Computed values

Sr2Pt4Si3 (strontium platinum silicide) (No. 5), neutral platinum vacancy (4-fold site), pure-element reservoirs, 36-atom supercell / r2SCAN+SOC (remark: doubtful: it includes the strain energy of another functional's geometry) / defect formation enthalpy ΔHf: 1.79 eV
Ni-Cu-Al compound NiCuAl3 (No. 160) / EAM (force field) (remark: doubtful: it relaxed to a cell whose proportions differ from the given one's by over 8%) / V/N: 14.7 Å^3/atom
NbFeP (niobium iron phosphide) (No. 62) / GGA-PBEsol / enthalpy of formation: -1.04 eV atom⁻¹
In2STe2 (No. 43), neutral indium vacancy, 30 atoms per supercell / r²SCAN / net magnetic moment of the simulation cell (spin only): 1 Bohr magnetons / largest single-site spin moment (m_max): 0.322 Bohr magnetons
RuO2 (P42/mnm), Mn substituting for Ru, 1 in 8 / GGA-PBEsol / ΔE_sub: -1.75 eV
Mo2RuTe4 (molybdenum ruthenium telluride) (No. 1), neutral tellurium vacancy (site 3 of 8), pure-element reservoirs, 28-atom supercell / r²SCAN / defect formation enthalpy ΔHf: 2.22 eV
Ba2GaSe (barium gallium selenide) (No. 63), (001) facet, 6.8 Å thick layer / r²SCAN / DOS near EF (about ±0.2 eV): 0.515 states/eV per atom
Ba-Ga compound Ba9Ga4 (No. 87), (110) facet, 9.4 Å thick layer / r²SCAN / avg. NN distance rNN: 3.465 Å / vertical distance between the film's topmost and bottommost nuclei: 10.41 Å / separation of the closest pair of atoms: 3.246 Å
Pt-Al compound Pt2Al (No. 62), (100) facet, 5.4 Å thick layer / HSE / DOS near EF (about ±0.2 eV): 0.342 states/eV per atom
NbTi2C3 (P-3m1), (10-10) surface, 13.3 Å film / r²SCAN / electron work function: 4.04 eV
TeO3 (No. 167), (10-10) facet, 5.7 Å thick layer / GGA-PBEsol / γ_surf: 1.18 J/m2
ordered HfS0.25Se1.75 (No. 6), neutral interstitial hafnium, 24 atoms per supercell / r2SCAN+D3(BJ) / theoretical max. energy gap near EF: 0.204 eV / theoretical E_gap (HOMO-LUMO): 0.000 eV
Ba2SrCaTe4 (P2/m), Br substituting for Te (next to 3 Ba, 2 Ca and 1 Sr), 1 in 16 / vdW-DF-C09 / theoretical max. energy gap near EF: 1.917 eV / theoretical E_gap (HOMO-LUMO): 0.000 eV
Co-Ag-Cu compound Co2Ag2Cu (No. 160) / r²SCAN / cell length a: 2.672 Å / c-axis lattice parameter: 33.54 Å
Sr2Cu3O5 (strontium copper oxide) (No. 65), (100) facet, 7.8 Å thick layer / r²SCAN / DOS near EF (about ±0.2 eV): 0.732 states/eV per atom
AgCoF4 (silver cobalt fluoride) (No. 65) / vdW-DF2 (remark: not the ground state; doubtful: it includes the strain energy of another functional's geometry) / enthalpy of formation: -1.77 eV atom⁻¹
PdNiSb (palladium nickel antimonide) (No. 216), (110) facet, 6.2 Å thick layer / WC / electron work function: 4.63 eV
ordered Hf0.8Ti0.2C (No. 87) / r²SCAN / enthalpy of formation: -1.09 eV atom⁻¹
RuZn2Si (ruthenium zinc silicide), (10-10) thin film, film thickness ~10 Å, plane indexed on the ordered lattice / BEEF-vdW / theoretical energy band gap: 0.00 eV
Fe-Pt compound FePt2, (10-10) thin film, about 15 Å thick, with manganese in place of the outermost iron / HSE / DOS near EF (about ±0.2 eV): 0.336 states/eV per atom / spin polarization near EF: -31.51 % / largest single-site spin moment (m_max): 4.395 Bohr magnetons
K2LiScCl6 (potassium lithium scandium chloride) (No. 87), (100) facet, 13.8 Å thick layer / GGA-PBEsol / theoretical energy band gap: 3.27 eV
KAgInCl6 (potassium silver indium chloride) (No. 5) / PET-OMAD-S (machine-learned potential) / bulk modulus K: 15 GPa
TiMnCoGe (titanium manganese cobalt germanide) (No. 216) / WC (remark: doubtful: it includes the strain energy of another functional's geometry) / enthalpy of formation: -0.46 eV atom⁻¹
Y4AsPSe2 (P2/m) / LDA / DOS near EF (about ±0.4 eV): 0.324 states/eV per atom
HfPTe (No. 12) / GAM / DOS near EF (about ±0.4 eV): 0.154 states/eV per atom
YNiGe3 (Cmmm), (100) surface, 6.1 Å film / r²SCAN / DOS near EF (about ±0.2 eV): 0.531 states/eV per atom
Yb-Pd-Tl compound YbPdTl (No. 157) / r²SCAN / c-axis lattice parameter: 3.868 Å
YMn2GeSi (No. 107), (100) facet, 7.7 Å thick layer / GGA-PBEsol / magnetic moment per atom: 0.80 μ_B/atom
PtSbTe (P213), (001) surface, 6.5 Å film / r²SCAN (remark: doubtful: the cells may differ in a second way, such as a distortion that only some of them made, so their differences needn't come from the stated change) / DOS near EF (about ±0.2 eV): 0.820 states/eV per atom
CaWO4 (I41/a) / TPSSh / theoretical energy band gap: 5.22 eV
Ni2AgIn2, (0001) film, about 10 Å thick (on the ordered crystal's own axes), with Al for the outermost In / HSE / electron work function: 4.47 eV
ordered AlP0.75As0.125Sb0.125 (No. 38) / r²SCAN / theoretical max. energy gap near EF: 1.236 eV / theoretical E_gap (HOMO-LUMO): 1.236 eV